formula & space group & case & method & remark & result \\
\hline
Si & Fd-3m & ordered alloy with Sn on 1 of 16 Si sites, neutral Si15Sn cell of symmetry F-43m, in tension along [111], other stresses relaxed & DFT-r2SCAN & - & volume change (at 15% tensile strain) 11.3 %; volume change (at 17.5% tensile strain) 13.3 %; volume change (at 20% tensile strain) 15.3 %; volume change (at 22.5% tensile strain) 17.4 % \\
non-crystalline In–Ga–Zn oxide with [In]:[Ga]:[Zn] = 2:1:2 & - & O atom (bonded to 2 In, 1 Ga and 1 Zn at 1.88 to 2.34 Å), defect-free, quenched sample 2 & r²SCAN with semicore states & such values missed their lab check; a learned potential made the glass & quadrupole coupling C_Q of ¹⁷O 1.71 MHz \\
clean (110) facet of Mo & - & reaction HexSH → C6H13S* + H* (by S-H scission; HexSH = hexanethiol), 1.12 nm² cell & RPBE//r²SCAN+rVV10 & not checked against measurements & reaction energy (from the separated reactants to the adsorbed products) -2.13 eV \\
gas-phase dissociative ionization e⁻ + HfCp(OMe) → HfCp⁺ + OCH3 + 2 e⁻ & - & - & ωB97M-V//ωB97X-D3(BJ) & not checked against measurements; spin-contaminated; a ground state's spin is unsure & thermochemical threshold energy at 0 K 11.23 eV \\